First-principles data

VSe (space group P63/mmc) | r²SCAN | elastic stiffness constant C11: 130 GPa | elastic stiffness constant C12: 50.7 GPa | elastic stiffness constant C13: 63.8 GPa | elastic stiffness constant C33: 140 GPa | elastic stiffness constant C44: 81.1 GPa
Ba4Ti11O26 (space group P1) | r²SCAN | elastic stiffness constant C11: 259 GPa | elastic stiffness constant C12: 104 GPa | elastic stiffness constant C13: 92.6 GPa | elastic stiffness constant C22: 149 GPa | elastic stiffness constant C23: 77.8 GPa | elastic stiffness constant C33: 253 GPa
Ag2TeSe2 (space group C2/m) | r2SCAN+rVV10 | elastic stiffness constant C11: 65.5 GPa | elastic stiffness constant C12: 43.9 GPa | elastic stiffness constant C13: 46.9 GPa | elastic stiffness constant C22: 109 GPa | elastic stiffness constant C23: 62.3 GPa | elastic stiffness constant C33: 101 GPa
ordered ZrGa0.5Al1.5 (space group R-3m) | r²SCAN | elastic stiffness constant C11: 258 GPa | elastic stiffness constant C12: 54.0 GPa | elastic stiffness constant C13: 56.0 GPa | elastic stiffness constant C33: 253 GPa | elastic stiffness constant C44: 102 GPa | elastic stiffness constant C14: -4.1 GPa
W2Mn3Si (space group P63/mmc) | r²SCAN | elastic stiffness constant C11: 490 GPa | elastic stiffness constant C12: 150 GPa | elastic stiffness constant C13: 125 GPa | elastic stiffness constant C33: 497 GPa | elastic stiffness constant C44: 133 GPa
Mg3PdO2(BO3)2 (space group C2/m) | r²SCAN | elastic stiffness constant C46: -8.6 GPa
Zr5In3B (space group P63/mcm) | r²SCAN | elastic stiffness constant C11: 201 GPa | elastic stiffness constant C12: 67.6 GPa | elastic stiffness constant C13: 56.5 GPa | elastic stiffness constant C33: 159 GPa | elastic stiffness constant C44: 67.7 GPa
Ag3GeSe2S2 (space group C2) | r²SCAN | elastic stiffness constant C46: -0.7 GPa
Ca5Si2O8(CO3) (space group P21/c) | r²SCAN | elastic stiffness constant C44: 56.8 GPa | elastic stiffness constant C55: 48.4 GPa | elastic stiffness constant C66: 34.4 GPa | elastic stiffness constant C15: 9.3 GPa | elastic stiffness constant C25: -0.9 GPa | elastic stiffness constant C35: -2.2 GPa
KSi2P3 (space group C2/c) | r²SCAN | elastic stiffness constant C44: 22.0 GPa | elastic stiffness constant C55: 22.0 GPa | elastic stiffness constant C66: 64.3 GPa | elastic stiffness constant C15: 0.0 GPa | elastic stiffness constant C25: 0.0 GPa | elastic stiffness constant C35: 0.0 GPa
La8ScIn2 (space group Immm) | r²SCAN | elastic stiffness constant C11: 50.1 GPa | elastic stiffness constant C12: 31.3 GPa | elastic stiffness constant C13: 23.6 GPa | elastic stiffness constant C22: 51.2 GPa | elastic stiffness constant C23: 30.0 GPa | elastic stiffness constant C33: 45.0 GPa
Sr2GeO4 (space group P21/c) | r²SCAN | elastic stiffness constant C11: 143 GPa | elastic stiffness constant C12: 47.2 GPa | elastic stiffness constant C13: 58.6 GPa | elastic stiffness constant C22: 186 GPa | elastic stiffness constant C23: 53.4 GPa | elastic stiffness constant C33: 145 GPa